First-principles data

1. cubic platinum (space group #225), suspended (100)-oriented film, 0.78 nm in thickness,, number of atomic layers N = 4: r2SCAN on rescaled PBEsol geometries density of states at the Fermi level 1.66 states/(eV atom)
2. cubic titanium monocarbide (space group #225), randomly distributed Cl_C substitutional defects, C-site fraction 12%, overall site fraction 5.8/100: r2SCAN on PBEsol geometries density of states at the Fermi level 0.24 states/(eV atom)
3. Cu (space group Fm-3m), free-standing 1.07 nm thick (100) film, 6 atomic layers, with 7.8 O atoms/nm² adsorbed in an ordered layer on the top face: RPBE on rescaled r2SCAN geometries DOS at E_F per conductor atom 0.334 states/(eV atom)
4. PtAl (space group P213), free-standing 0.84 nm thick (111) film, 12 atomic layers, unlike faces with the top one Pt-terminated and cut 0.87 Å above the next Al layer: RPBE on rescaled r2SCAN geometries density of states at the Fermi level 0.424 states/(eV atom)